amorphous Ga-Zn-O with Ga:Zn = 2:1, O atom (bonded to 3 Ga; 3.14 Å from the defect) at an O vacancy (charge 0; the missing O was bonded to 2 Ga and 2 Zn; nearest metals Ga at 1.6 Å, Ga at 1.8 Å, Zn at 2.5 Å, Zn at 2.6 Å and Zn at 2.8 Å) | r2SCAN (remark: not checked against measurements; a learned potential made the glass; with the core hole its sign may differ) | initial-state O 1s core-level binding energy shift relative to the O average in the defect-free film: 0.09 eV | initial-state O 1s core-level binding energy shift relative to the same atom in the defect-free structure: 0.04 eV
a-InGaZnO (In:Ga:Zn = 3:2:1), O atom (bonded to 2 In and 2 Zn; 3.69 Å from the defect) at interstitial H (charge +1; as a hydroxyl; nearest metals Zn at 2.4 Å, In at 2.5 Å, Zn at 2.5 Å, Ga at 2.6 Å and Zn at 2.7 Å) | r2SCAN (remark: not checked against measurements; a learned potential made the glass; without the cell's charged background, about 0.2 eV higher per unit of positive charge; with the core hole its sign may differ) | initial-state O 1s core-level binding energy shift relative to the O average in the defect-free film: 0.51 eV | initial-state O 1s core-level binding energy shift relative to the same atom in the defect-free structure: 0.07 eV
amorphous In-Zn oxide (In:Zn = 2:1), O atom (bonded to 3 In; 2.98 Å from the defect) at interstitial H (charge +1; as a hydroxyl; nearest metals In at 2.6 Å, Zn at 2.6 Å, In at 2.7 Å, In at 2.7 Å and In at 3.0 Å) | r2SCAN (remark: not checked against measurements; a learned potential made the glass; includes a lasting rearrangement of the glass; without the cell's charged background, about 0.2 eV higher per unit of positive charge; with the core hole its sign may differ) | initial-state O 1s core-level binding energy shift relative to the O average in the defect-free film: -0.14 eV | initial-state O 1s core-level binding energy shift relative to the same atom in the defect-free structure: 0.05 eV
a-InGaZnO (In:Ga:Zn = 10:1:1), O atom (bonded to 3 In and 1 Zn; to 3 In without the defect; 2.49 Å from the defect) at an O vacancy with one H 2.7 Å away (charge -1; as H on metal; the missing O was bonded to 3 In; the metals nearest to the vacant site are Ga at 1.6 Å, In at 2.1 Å, In at 2.1 Å, In at 2.2 Å and In at 3.9 Å) | r2SCAN (remark: not checked against measurements; a learned potential made the glass; it may ionize in a larger cell; metals trap two of the electrons, and in HSE06 such forms are almost never as stable as charge +1; without the cell's charged background, about 0.2 eV higher per unit of positive charge; with the core hole its sign may differ) | initial-state O 1s core-level binding energy shift relative to the O average in the defect-free film: 0.22 eV | initial-state O 1s core-level binding energy shift relative to the same atom in the defect-free structure: 0.20 eV